DFT results

crystal  case  method  remark  QTAIM charge of Ag [e]  N↑ − N↓ [μB]
an extra Ag atom in amorphous Na2Si2O5  charge -1, mean over cells' lowest sites  DFT-r2SCAN  a learned potential made the glass  -0.57  0